Simulation summary

When ordered SnS0.5Se1.5 (space group P21/m) is calculated with r2SCAN+D3(BJ), the me* is 0.35 m_e. When YLaSiGeO7 (space group P1) is calculated with DFT-PBE, the me* is 0.50 m_e.